## amorphous HfO2 with 6.7 OH per nm², surface Hf atom (bonded to 7 O, and to Si of the adsorbate; 3.3 Å below the adsorbate-free surface's top heavy atom) beside intact adsorbed SiH2, coverage 0.84 per nm²
r2SCAN on r2SCAN+rVV10 geometries results
remark: one small patch, and a learned potential made the glass; at best metastable, as a reacted form is lower; a bond of the surface opens
ground-state partial charge on Hf from Bader analysis: 2.44 e
atoms-in-molecules (AIM) charge on Hf with the core vacancy present and its charge counted: 2.38 e